Computed values

the reaction Ru(CH3)Cl3* → RuCl3* + CH3* on Ru(0001) was studied in rev-vdW-DF2 (remark: further bonds break past the saddle), where its breaking Ru-C bond distance at the TS equals 2.79 Å, its ν$_{imag}$ of the transition state (magnitude, slab frozen) equals 123 cm⁻¹, its net Bader charge of the adsorbate at the transition state equals -1.14 e and its zero-point energy contribution to the forward activation barrier equals -0.07 eV.